DFT results

CoB (No. 62), at a temperature of 600 K
functional: DFT-r2SCAN
κ_lat (a axis): 9.3 W/(m K)
phonon thermal conductivity along b: 16 W/(m K)
κL along c: 19 W/(m K)

Mg4P6N12Te (No. 217)
functional: DFT-r2SCAN
highest LO frequency of the IR-active modes: 1169 cm-1

Ba6Mg7F26 (No. 71)
functional: DFT-r2SCAN
position of the strongest Raman peak: 222 cm-1
Raman peak area percent (strongest line): 14
Raman efficiency dS/dΩ of the most intense line: 3.5 ×10⁻⁹ per cm per sr
Raman efficiency summed over all modes: 25 ×10⁻⁹ per cm per sr
mean optical dielectric constant: 2.27

cubic CaTiO3 (Pm-3m), holes
functional: HSE06 + SOC
absolute Seebeck coefficient S(T = 900 K) at doping level N = 1e+18 cm⁻³: 837 μV/K
absolute Seebeck coefficient S(T = 900 K) at doping level N = 1e+19 cm⁻³: 639 μV/K
absolute Seebeck coefficient S(T = 900 K) at doping level N = 1e+20 cm⁻³: 441 μV/K
absolute Seebeck coefficient S(T = 900 K) at doping level N = 1e+21 cm⁻³: 245 μV/K

cubic perovskite RbMgF3, at a temperature of 300 K
functional: DFT-r2SCAN
phonon frequency at which cumulative κ_lat reaches 50% of the total: 95 cm-1
phonon frequency at which cumulative κ_lat reaches 90% of the total: 289 cm-1

CuMg30AlO32 (No. 123)
functional: DFT-r2SCAN
remark: without LO-TO splitting
highest optical phonon frequency at Γ: 650 cm-1

Y2CoIr3 (No. 166)
functional: DFT-r2SCAN
volume: 17.3 Å³/atom

Ba2ScGaO5 (No. 74), holes in the valence band
functional: r2SCAN + SOC
absolute Seebeck coefficient S(T = 900 K) at doping level N = 1e+18 cm⁻³: 756 μV/K
absolute Seebeck coefficient S(T = 900 K) at doping level N = 1e+19 cm⁻³: 558 μV/K
absolute Seebeck coefficient S(T = 900 K) at doping level N = 1e+20 cm⁻³: 361 μV/K
absolute Seebeck coefficient S(T = 900 K) at doping level N = 1e+21 cm⁻³: 174 μV/K

double perovskite Sr2CrSbO6 (No. 12)
functional: r2SCAN+U and HSE06
highest LO frequency of the IR-active modes: 783 cm-1

Cr4GeSe8 (No. 216), at a temperature of 600 K
functional: DFT-r2SCAN
remark: metallic, and in good metals electrons carry most of the heat; the lattice part leaves out scattering by electrons, so may be too high
lattice contribution to the thermal conductivity: 3.7 W/(m K)
phonon thermal conductivity of the isotopically pure crystal: 3.7 W/(m K)
lattice thermal conductivity at a grain size of 100 nm: 2.2 W/(m K)
thermal diffusivity due to phonons: 2.0 mm²/s
heat capacity at constant volume (Cv): 1.83 MJ/(m³ K)
heat-capacity-weighted anharmonic linewidth-to-frequency ratio in percent: 2.1

ordered W0.75Mo0.25Te2 (No. 187)
functional: r2SCAN+rVV10
remark: without LO-TO splitting
highest optical phonon frequency at Γ: 292 cm-1

Hf2TiN (Immm)
functional: DFT-r2SCAN
a-axis plasma energy: 4.7 eV
plasma frequency along the b axis: 2.9 eV
plasma frequency ωp along c: 3.2 eV

MgGeAs2 (No. 122)
functional: DFT-r2SCAN
C11: 92.3 GPa
C12: 43.6 GPa
C13: 48.5 GPa
C33: 74.0 GPa
C44: 42.0 GPa
C66: 34.7 GPa

half-Heusler YNiBi (No. 216), CB electrons
functional: r2SCAN + SOC
remark: The undoped crystal's own electrons and holes change the coefficient by 10 μV/K or more up to 10¹⁸ per cm³ at 300 K, up to 10²⁰ at 600 K and up to 10²⁰ at 900 K, and the second set's often at heavier doping and lower temperature too. Those values, of which some even have their sign reversed, hang on the gap, and on giving electrons and holes the same relaxation time. HSE06 gives these bands a gap of 0.17 eV
maximum PF/τ at room temperature: 23 ×10¹⁰ W/(m K² s)
maximum PF/τ at 600 K: 56 ×10¹⁰ W/(m K² s)
maximum PF/τ at 900 K: 94 ×10¹⁰ W/(m K² s)

NiGe(BO3)2 (No. 148), at a temperature of 300 K
functional: r2SCAN+U
κ_lat (a axis): 24 W/(m K)
phonon thermal conductivity along b: 24 W/(m K)
κL along c: 18 W/(m K)

AgCu(SeO4)2 (No. 2), at a temperature of 300 K
functional: DFT-r2SCAN
cubic-to-harmonic force ratio in percent at classical thermal displacements: 17
% of heat-carrying phonon scattering from 4ph processes: 18
coherences' conductivity κC as a percentage of total lattice thermal conductivity: 12

Ba2LuBiO6 (R-3), electrons
functional: HSE06 + SOC
maximum PF/τ at room temperature: 6.2 ×10¹⁰ W/(m K² s)
maximum PF/τ at 600 K: 21 ×10¹⁰ W/(m K² s)
maximum PF/τ at 900 K: 37 ×10¹⁰ W/(m K² s)

isokite (CaMg(PO4)F), holes in the valence band
functional: r2SCAN + SOC
remark: The holes are so heavy that they may hop rather than move in bands, which the calculation assumes
maximum PF/τ at room temperature: 20 ×10¹⁰ W/(m K² s)
maximum PF/τ at 600 K: 25 ×10¹⁰ W/(m K² s)

ZnSiF6 (R-3)
functional: DFT-r2SCAN
relative change in cell parameter a (%) for a relative volume change of 1%: 0.51
percentage change in lattice constant c for a volume change of 1%: -0.01

In2Se3 (No. 9), at a temperature of 300 K
functional: r2SCAN+rVV10
phonon frequency at which cumulative κ_lat reaches 50% of the total: 27 cm-1
phonon frequency at which cumulative κ_lat reaches 90% of the total: 66 cm-1

BaSrCaWO6 (No. 2)
functional: DFT-HSE06
high-frequency dielectric constant: 3.88
refractive index (RI): 1.97
birefringence magnitude: 0.010
reflectance R (hν < Eg): 0.107
electronic polarizability αe: 16.8 Å³ per formula unit

TiSn2O4 (No. 135), at a temperature of 300 K
functional: DFT-r2SCAN
cubic-to-harmonic force ratio in percent at classical thermal displacements: 17
% of heat-carrying phonon scattering from 4ph processes: 14
coherences' conductivity κC as a percentage of total lattice thermal conductivity: 17

Cs2MgFe(CN)6 (No. 225), holes in the valence band
functional: r2SCAN + SOC
absolute Seebeck coefficient S(T = 600 K) at doping level N = 1e+18 cm⁻³: 814 μV/K
absolute Seebeck coefficient S(T = 600 K) at doping level N = 1e+19 cm⁻³: 615 μV/K
absolute Seebeck coefficient S(T = 600 K) at doping level N = 1e+20 cm⁻³: 417 μV/K
absolute Seebeck coefficient S(T = 600 K) at doping level N = 1e+21 cm⁻³: 218 μV/K

Y2VIr3 (R-3m)
functional: PBEsol + SOC
critical temperature Tc (Coulomb pseudopotential μ* = 0.10): 0.37 K
critical temperature Tc (Coulomb pseudopotential μ* = 0.16): 0.00 K